First-principles data

* tetragonal LaRhNiSnAs (No. 129), (101) surface, film thickness 11.9 Å: r2SCAN vacuum work function 3.21 eV
* Mg2LaAs2, (10-11)-oriented film, thickness ≈ 10 Å, indices referred to the ordered cell, Sb substituted for the outermost As: r2SCAN vacuum work function 4.65 eV
* tetragonal BaPtGa (No. 129), (100) surface, film thickness 11.6 Å: r2SCAN+SOC vacuum work function 2.72 eV
* monoclinic SrAu3Sn2 (No. 12), (001) surface, film thickness 13.2 Å: PBEsol vacuum work function 3.57 eV
* tetragonal Ni3InAl2 (No. 123), (110) surface, film thickness 8.3 Å: PBEsol vacuum work function 4.68 eV
* orthorhombic Pd3In (No. 59), (100) surface, film thickness 4.6 Å: PBEsol vacuum work function 4.89 eV
* Ta4NiP (P4/mcc), (101) surface, 7.6 Å film: optB86b-vdW vacuum work function 4.41 eV
* orthorhombic Au5Ag4In2 (No. 55), (100) surface, film thickness 10.5 Å: PBEsol vacuum work function 4.71 eV
* tetragonal Au6AgIn2 (No. 136), (100) surface, film thickness 13.3 Å: r2SCAN vacuum work function 4.55 eV
* tetragonal Ti3Fe2Ga (No. 123), (110) surface, film thickness 4.1 Å: r2SCAN vacuum work function 4.22 eV
* cubic Ni2B (No. 225), (110) surface, film thickness 8.5 Å: PBEsol vacuum work function 5.07 eV
* orthorhombic SrAg2GaSn (No. 44), (010) surface, film thickness 6.7 Å: BLYP vacuum work function 3.05 eV